An O atom (bonded to 2 In and 2 Zn; 3.23 Å from the defect) at interstitial H (charge -1; as a hydroxyl; nearest metals Ga at 2.4 Å, In at 2.5 Å, In at 2.7 Å, In at 2.9 Å and In at 3.1 Å) in amorphous InGaZnO4 was studied in LAK on r²SCAN geometries (remark: such values missed their lab check; a learned potential made the glass; metals trap two of the electrons, and in HSE06 such forms are almost never as stable as charge +1; includes a lasting rearrangement of the glass; the sign means little, as η is near 1), where its ¹⁷O quadrupolar coupling constant C_Q equals 0.86 MHz.